Calculated properties

Crystal & System & Method & Remark & ⟨d(OH–cation)⟩ for OH shared by 3 cations (lower-vacuum-level surface) [Å] & Mean Bader charge on OH coordinated to 3 cations on the lower-vacuum-level side [e] & Average bond length of 1-fold cation-coordinated H2O at the termination with the lower vacuum level [Å] & Mean q_Bader of H2O bound to 1 cation (face with lower E_vac) [e] \\
\hline
vacuum-separated ZrO2 (110) slab containing 8 cation planes and constructed from the cubic structure (space group Fm-3m) & after adsorption of 3 H2O per 36 Å² on each of the two surfaces & r²SCAN+rVV10 & not checked against measurements; the film left that phase as it relaxed, and what it became depends on the search; some molecules are loosely bound and turn easily; sensitive to the arrangement of H & 2.28 & -0.69 & 2.25 & -0.02 \\